crystal, symmetry, system, functional, remark, result
"hydroxylated monoclinic HfO2(-111), with 2.3 terminal OH and 2.3 bridging OH per nm²", -, "reaction O-TiCl3* + H2O → O-TiCl2(OH)* + HCl (co-reactant's ligand exchange; following O-H* + TiCl4 → O-TiCl3* + HCl; the grafted Ti is bonded to two O of the surface), 1.31 nm² cell", RPBE//r2SCAN+rVV10, "r2SCAN+rVV10 missed its lab check on barriers; a higher saddle may lie on the way; the barrier may be largely the molecule's release from another site; the path ends above the lowest product, and the step's own rise may be far lower; the saddle covers only part of the step", "overall barrier (largest rise from any state to a later one, desorption included) 1.13 eV"
(110) surface of ZnF2 with one extra ZnF2 unit, -, "ligand transfer F* + TiCl4 → Cl* + TiFCl3, which hands Cl to the added Zn atom (originally bonded to 5 F), 1.65 nm² cell", rev-vdW-DF2//r2SCAN+rVV10, r2SCAN+rVV10 missed its lab check on barriers; a higher saddle may lie on the way; a lower path may exist; a more strongly bound state lies off this path; the product has a lower form; the saddle may be that of another motion, "overall barrier (largest rise from any state to a later one, desorption included) 1.02 eV"
elementary step SiH4* → SiH3* + H* on Si-covered Mo(321) with 5.4 preadsorbed Si atoms per nm², -, 1.11 nm² cell, harmonic transition-state theory on RPBE//rev-vdW-DF2, -, log10 of the reaction probability per collision from the gas (300 °C) 0.0
CoCl2(10-14) with one added CoCl2 unit, -, "ligand transfer Cl* + HCOOH → HCOO* + HCl, which hands HCOO to the added Co atom (originally bonded to 4 Cl), 1.49 nm² cell", r2SCAN+rVV10, -, zero-point correction to the adsorption energy before reaction 0.06 eV; zero-point correction to the reaction energy (from the separated reactants to the separated products) -0.10 eV
amorphous In-Ga oxide (In:Ga = 1:2), -, "O atom (bonded to 1 In and 2 Ga; 3.32 Å from the defect) at an O vacancy (charge 0; the missing O was bonded to 3 In and 1 Ga; nearest metals Ga at 1.8 Å, In at 2.0 Å, In at 2.0 Å, In at 2.8 Å and In at 3.6 Å)", DFT (r2SCAN), such values missed their lab check; a learned potential made the glass, quadrupole coupling C_Q of ¹⁷O 4.12 MHz; field-gradient asymmetry η 0.33
4H-carborundum, P63mc, "aluminum-on-silicon substitution adjacent to a boron-on-silicon substitution (AlSi–BSi), 4H polytype, charge -1, spin 1/2, on the hexagonal site of Si and the quasi-cubic site of Si, about Cs symmetry, nucleus: Al with 4 C at 1.97 to 2.02 Å, part of the defect, 3.13 Å from the atom with the most spin", PBEsol on HSE06 geometries, the isotropic part lacks core polarization, isotropic ²⁷Al hyperfine coupling a 2.56 MHz; axial ²⁷Al hyperfine coupling b (A∥ = a + 2b) 2.27 MHz
amorphous SiO2 with 4.1 OH per nm², -, "reaction O-H* + O-SnI3* → (O)2SnI2* + HI (later ligand exchange; following O-H* + SnI4 → O-SnI3* + HI; the grafted Sn is bonded to one O of the surface), 1.45 nm² cell", HSE06-D3(BJ)//r2SCAN+rVV10, r2SCAN+rVV10 missed its lab check on barriers; one patch of a glass that a learned potential made, activation barrier 1.64 eV; reverse barrier (from the adsorbed products) 0.47 eV
the aqueous cleavage of the Si-N bond of Si(CH3)2(NH2)-NHSiH3 (a cluster model of SiCN) by HF with H3PO4, -, "3 further explicit waters, etchant at 1 mol/L, its parts already together, associative path", B3LYP-D4/C-PCM, this method missed its lab check; ωB97M-V's Si-N barriers are far below those from measured etch rates, Gibbs energy rise at 25 °C (between the two points that set ωB97M-V's barrier) 40.5 kJ/mol
V_O–H complex near the SiO2/polar GaN interface, -, "2.5 Å into the amorphous SiO2 from interface 1, the Ga face, (0001), of GaN against SiO2", hybrid DFT (HSE06), one site in one model; this method missed its lab check, isotropic Ga-69 hyperfine coupling of the atom with the most spin (charge state 0) 3251.5 MHz
interfacial Ru replacing Al in the CSL-matched NiAl(110)/AlN(000-1) interface with N-terminated wurtzite AlN, -, "one solute atom per 0.93 nm², matched at 8:11 surface cells, rotated by 12.4°, AlN strained by 3.7% and -2.7%", RPBE, "not checked against measurements; an idealized interface, with no sites tried inside the AlN", segregation energy from a substitutional site in bulk NiAl (negative if bound) (most stable site) -0.67 eV
zinc-blende gallium(III) arsenide, -, "arsenic on the gallium site adjacent to the hydrogen interstitial (As_Ga–H_i), charge +1, C3v symmetry, local vibrational mode: the highest of 2, mainly a stretch of As-H", DFT (r2SCAN), -, anharmonic fundamental wavenumber (along this mode alone) 2010 cm-1; anharmonic first-overtone wavenumber 3925 cm-1; anharmonic fundamental wavenumber (with D in place of H) 1449 cm-1; anharmonic H/D wavenumber ratio 1.387; anharmonic change of the wavenumber (from the harmonic one) -4.6 %
"α-Al2O3(0001) (hydroxylated, bridging OH: 15.3 nm⁻²)", -, "band of the skeletal bend at C bonded to O and Ru (mixed with the skeletal bend at Ru bonded to six C and O; the highest in wavenumber of 3 such; one mode per cell) at the reacting site after the step Ru(dmbd)(CO)3 → Ru(dmbd)(CO)2* + CO (dmbd = 2,3-dimethylbutadiene), 1.4 nm² cell", rev-vdW-DF2, not checked against measurements; the product may have lower forms, "infrared intensity (per cell, field normal to the surface) 42 km/mol"
pristine monoclinic ZrO2(-111), -, "C atom (bonded to 2 H, C and Al; C-C 1.54 Å, C-Al 1.98 Å) of intact adsorbed AlEt3, coverage 0.75 per nm²", r2SCAN ΔSCF on r2SCAN+rVV10 geometries, "its lab check passed, but had no case like this", "core-level C 1s binding energy (from the vacuum level of the adsorbate-free surface, calibrated to one measured line) 287.99 eV"
the reaction Rh(MeCp)(chd)* + O* → Rh(cyclo[C(CH2)CHCHCHCH])(chd)* + OH* on Rh(100), -, "chd: 1,3-cyclohexadiene", harmonic transition-state theory on rev-vdW-DF2, "this method missed its lab check on barriers; an adsorbate's ring lies on the surface, and has nearly left its metal", "log10 of the backward rate constant in s⁻¹ (300 °C, per site at unit coverages) -19.7"
antimonselite (antimony(III) selenide), -, "aluminum-on-antimony substitution (AlSb), on the 4c site with 5 Se neighbours at a mean 2.84 Å", hybrid DFT (HSE06), a further charge may be stable, only stable charge 0.00 e
(001)-oriented monoclinic HfO2 on amorphous SiO2, -, O atom (bonded to 2 Si at 1.62 to 1.65 Å with an angle of 132°; 2.6 Å from the defect's centre; 6.3 Å into the amorphous SiO2 from the interface) at an O vacancy (charge 0; 4.9 Å into the amorphous SiO2 from the interface) in a stack, HSE06 ΔSCF, atoms' shifts narrowly missed their lab check; one small model of the interface, core-level O 1s binding-energy shift (relative to the same atom without the defect) -0.23 eV